Calculated properties

compound & theory & remark & result \\
\hline
interface of In₀.₃₁₂₅Ga₀.₆₈₇₅As₀.₁₈₇₅Sb₀.₈₁₂₅ with Al₀.₇₅Ga₀.₂₅As₀.₀₆₂₅Sb₀.₉₃₇₅, strained to GaSb (001) & HSE06 with spin–orbit coupling & - & conduction band offset of Al₀.₇₅Ga₀.₂₅As₀.₀₆₂₅Sb₀.₉₃₇₅ with respect to In₀.₃₁₂₅Ga₀.₆₈₇₅As₀.₁₈₇₅Sb₀.₈₁₂₅ 0.788 eV; valence band offset of In₀.₃₁₂₅Ga₀.₆₈₇₅As₀.₁₈₇₅Sb₀.₈₁₂₅ with respect to Al₀.₇₅Ga₀.₂₅As₀.₀₆₂₅Sb₀.₉₃₇₅ 0.331 eV; calculated band gap of In₀.₃₁₂₅Ga₀.₆₈₇₅As₀.₁₈₇₅Sb₀.₈₁₂₅ 0.292 eV; calculated band gap of Al₀.₇₅Ga₀.₂₅As₀.₀₆₂₅Sb₀.₉₃₇₅ 1.41 eV \\
interface of β-Al₀.₅In₀.₂₅Ga₁.₂₅O₃ with β-Al₁.₅Ga₀.₅O₃, strained to β-Al₀.₇₅Ga₁.₂₅O₃ (001) & a dielectric-dependent hybrid with spin–orbit coupling & - & conduction band offset of β-Al₁.₅Ga₀.₅O₃ with respect to β-Al₀.₅In₀.₂₅Ga₁.₂₅O₃ 1.15 eV; calculated band gap of β-Al₀.₅In₀.₂₅Ga₁.₂₅O₃ 5.26 eV; calculated band gap of β-Al₁.₅Ga₀.₅O₃ 6.83 eV \\
Al0.8125Ga0.1875N/GaN on GaN(0001) & HSE06 with spin–orbit coupling & - & conduction band offset of GaN with respect to Al₀.₈₁₂₅Ga₀.₁₈₇₅N -1.02 eV; calculated band gap of Al₀.₈₁₂₅Ga₀.₁₈₇₅N 4.67 eV; calculated band gap of GaN 3.22 eV \\
interface of Al₀.₀₆₂₅Ga₀.₉₃₇₅As₀.₄₃₇₅Sb₀.₅₆₂₅ with In₀.₄₃₇₅Al₀.₁₈₇₅Ga₀.₃₇₅As₀.₈₇₅Sb₀.₁₂₅, strained to InP (001) & HSE06 with spin–orbit coupling & - & conduction band offset of In₀.₄₃₇₅Al₀.₁₈₇₅Ga₀.₃₇₅As₀.₈₇₅Sb₀.₁₂₅ with respect to Al₀.₀₆₂₅Ga₀.₉₃₇₅As₀.₄₃₇₅Sb₀.₅₆₂₅ -0.328 eV; valence band offset of Al₀.₀₆₂₅Ga₀.₉₃₇₅As₀.₄₃₇₅Sb₀.₅₆₂₅ with respect to In₀.₄₃₇₅Al₀.₁₈₇₅Ga₀.₃₇₅As₀.₈₇₅Sb₀.₁₂₅ 0.348 eV; calculated band gap of Al₀.₀₆₂₅Ga₀.₉₃₇₅As₀.₄₃₇₅Sb₀.₅₆₂₅ 0.777 eV; calculated band gap of In₀.₄₃₇₅Al₀.₁₈₇₅Ga₀.₃₇₅As₀.₈₇₅Sb₀.₁₂₅ 0.797 eV \\
interface of GaP₀.₃₁₂₅Sb₀.₆₈₇₅ with Ge₀.₈₇₅Sn₀.₁₂₅, strained to In₀.₃₅Ga₀.₆₅As (110) & HSE06 with spin–orbit coupling & this method failed a lab check: barrier for electrons & conduction band offset of Ge₀.₈₇₅Sn₀.₁₂₅ with respect to GaP₀.₃₁₂₅Sb₀.₆₈₇₅ -0.585 eV \\
interface of In₀.₈₁₂₅Ga₀.₁₈₇₅As with In₀.₁₈₇₅Al₀.₇₅Ga₀.₀₆₂₅As₀.₅Sb₀.₅, strained to In₀.₇₅Al₀.₂₅As (001) & HSE06 with spin–orbit coupling & - & conduction band offset of In₀.₁₈₇₅Al₀.₇₅Ga₀.₀₆₂₅As₀.₅Sb₀.₅ with respect to In₀.₈₁₂₅Ga₀.₁₈₇₅As 1.18 eV; valence band offset of In₀.₈₁₂₅Ga₀.₁₈₇₅As with respect to In₀.₁₈₇₅Al₀.₇₅Ga₀.₀₆₂₅As₀.₅Sb₀.₅ 0.00196 eV; calculated band gap of In₀.₈₁₂₅Ga₀.₁₈₇₅As 0.406 eV; calculated band gap of In₀.₁₈₇₅Al₀.₇₅Ga₀.₀₆₂₅As₀.₅Sb₀.₅ 1.59 eV \\
interface of In₀.₆₂₅Ga₀.₃₇₅As with In₀.₈₁₂₅Al₀.₁₂₅Ga₀.₀₆₂₅As, strained to InP (001) & HSE06 with spin–orbit coupling & - & conduction band offset of In₀.₈₁₂₅Al₀.₁₂₅Ga₀.₀₆₂₅As with respect to In₀.₆₂₅Ga₀.₃₇₅As 0.0847 eV; valence band offset of In₀.₆₂₅Ga₀.₃₇₅As with respect to In₀.₈₁₂₅Al₀.₁₂₅Ga₀.₀₆₂₅As 0.0150 eV; calculated band gap of In₀.₆₂₅Ga₀.₃₇₅As 0.536 eV; calculated band gap of In₀.₈₁₂₅Al₀.₁₂₅Ga₀.₀₆₂₅As 0.635 eV \\
In0.6875Ga0.3125As/In0.25Al0.75As on InP(001) & HSE06 with spin–orbit coupling & - & conduction band offset of In₀.₂₅Al₀.₇₅As with respect to In₀.₆₈₇₅Ga₀.₃₁₂₅As 0.915 eV; valence band offset of In₀.₆₈₇₅Ga₀.₃₁₂₅As with respect to In₀.₂₅Al₀.₇₅As 0.361 eV; calculated band gap of In₀.₆₈₇₅Ga₀.₃₁₂₅As 0.477 eV; calculated band gap of In₀.₂₅Al₀.₇₅As 1.75 eV \\
interface of In₀.₂₅Ga₀.₇₅As with In₀.₄₃₇₅Al₀.₅₆₂₅P, strained to In₀.₂₅Ga₀.₇₅As (001) & HSE06 with spin–orbit coupling & - & conduction band offset of In₀.₄₃₇₅Al₀.₅₆₂₅P with respect to In₀.₂₅Ga₀.₇₅As 0.394 eV; valence band offset of In₀.₂₅Ga₀.₇₅As with respect to In₀.₄₃₇₅Al₀.₅₆₂₅P 0.696 eV; calculated band gap of In₀.₂₅Ga₀.₇₅As 0.883 eV; calculated band gap of In₀.₄₃₇₅Al₀.₅₆₂₅P 1.97 eV \\
interface of β-In₀.₂₅Ga₁.₇₅O₃ with β-Al₁.₂₅In₀.₅Ga₀.₂₅O₃, strained to β-Al₀.₂₅Ga₁.₇₅O₃ (−201) & a dielectric-dependent hybrid with spin–orbit coupling & - & conduction band offset of β-Al₁.₂₅In₀.₅Ga₀.₂₅O₃ with respect to β-In₀.₂₅Ga₁.₇₅O₃ 0.644 eV; calculated band gap of β-In₀.₂₅Ga₁.₇₅O₃ 4.90 eV; calculated band gap of β-Al₁.₂₅In₀.₅Ga₀.₂₅O₃ 5.58 eV \\
interface of In₀.₁₈₇₅Ga₀.₈₁₂₅P with ZnS₀.₂₅Se₀.₇₅, strained to In₀.₁₂₅Ga₀.₈₇₅P (110) & HSE06 with spin–orbit coupling & this method failed a lab check: barrier for electrons & conduction band offset of ZnS₀.₂₅Se₀.₇₅ with respect to In₀.₁₈₇₅Ga₀.₈₁₂₅P -0.118 eV \\
interface of PbTiO₃ with NaTa₀.₅Sb₀.₅O₃, strained to GdScO₃ (001) & a dielectric-dependent hybrid with spin–orbit coupling & this method failed a lab check: barrier for electrons & conduction band offset of NaTa₀.₅Sb₀.₅O₃ with respect to PbTiO₃ 0.888 eV \\